Simulation summary

With r2SCAN, we obtain for tetragonal Mn3Pt (I4/mmm, no. 139) a maximum local magnetic moment of 3.90 Bohr magnetons, a magnetic polarization J of 0.00 T, an abs((N_↑ − N_↓)/(N_↑ + N_↓)) at EF of 0.0 % and a ferromagnetic stabilization energy relative to the lowest competing magnetic order of -209.6 meV per magnetic atom. As measured, Mn3Pt (cubic, Pm-3m) has an ordered moment of 3 μB (for Mn, 77 K).
With r2SCAN, we obtain for Li2YbIn (Fm-3m) (remark: the magnetic order is undecided) a maximum local magnetic moment of 0.24 Bohr magnetons, a magnetic polarization J of 0.00 T, an abs((N_↑ − N_↓)/(N_↑ + N_↓)) at EF of 0.0 % and a ferromagnetic stabilization energy relative to the lowest competing magnetic order of -2 meV per magnetic atom.
Calculations on monoclinic LiMn2O3(OH)3 (Cm, no. 8) with r2SCAN+rVV10 yield a maximum local magnetic moment of 2.42 Bohr magnetons, a magnetic polarization J of 0.00 T and a ferromagnetic stabilization energy relative to the lowest competing magnetic order of -15 meV per magnetic atom.
Calculations on hexagonal Zr6CoIn2 (P-62m, no. 189) with r2SCAN yield a maximum local magnetic moment of 0.14 Bohr magnetons, a magnetic polarization J of 0.10 T, an abs((N_↑ − N_↓)/(N_↑ + N_↓)) at EF of 7 % and a ferromagnetic stabilization energy relative to the lowest competing magnetic order of 6.2 meV per magnetic atom.
Calculations on orthorhombic Li2Co5AlO8 (Immm, no. 71) with r2SCAN+U yield a maximum local magnetic moment of 2.98 Bohr magnetons, a magnetic polarization J of 0.32 T and a ferromagnetic stabilization energy relative to the lowest competing magnetic order of -74 meV per magnetic atom.
Calculations on monoclinic V2OBr4 (C2/m, no. 12) with r2SCAN+U+rVV10 (remark: the magnetic order is undecided) yield a maximum local magnetic moment of 1.46 Bohr magnetons, a magnetic polarization J of 0.28 T and a ferromagnetic stabilization energy relative to the lowest competing magnetic order of 0.0 meV per magnetic atom.
With r2SCAN, we obtain for cubic Ti2CrFe (Fm-3m, no. 225) (remark: the magnetic order is undecided) a maximum local magnetic moment of 2.15 Bohr magnetons, a magnetic polarization J of 0.39 T, an abs((N_↑ − N_↓)/(N_↑ + N_↓)) at EF of 73 % and a ferromagnetic stabilization energy relative to the lowest competing magnetic order of 41 meV per magnetic atom.
With r2SCAN, we obtain for cubic Mn3GeC (Pm-3m, no. 221) a maximum local magnetic moment of 3.00 Bohr magnetons, a magnetic polarization J of 0.00 T, an abs((N_↑ − N_↓)/(N_↑ + N_↓)) at EF of 0.0 % and a ferromagnetic stabilization energy relative to the lowest competing magnetic order of -57 meV per magnetic atom.